Simulation summary

- AsFe2I, nanosheet: rVV10 DOS near EF (about ±0.2 eV) 0.670 states/eV per atom, spin polarisation in the vicinity of the Fermi level 4.22 %, largest atomic spin magnetic moment 2.418 Bohr magnetons
- B2Co5Si (I4/mcm, No. 140): PBE unit-cell parameter a 5.497 Å, length of lattice vector c 9.927 Å
- ClCuLaN (R3m, No. 160), at 6 GPa: PBE unit-cell parameter a 3.879 Å, length of lattice vector c 19.86 Å, ρ 4.850 g/cm3, mean nearest-neighbour distance 2.013 Å, minimum distance from La to its nearest neighbors 2.339 Å, first-shell La bond distance (max.) 2.339 Å
- lead bismuth tantalum oxide Pb2BiTaO6 (Pmm2, No. 25): r2SCAN effective mass of electrons 0.54 mₑ